Simulation summary

- CaGeS2 [Fd-3m]: PBEsol bulk modulus 67 GPa
- VWS3Se [P3m1], at 6 GPa: r²SCAN+D3(BJ) magnetic moment 0.15 μB per atom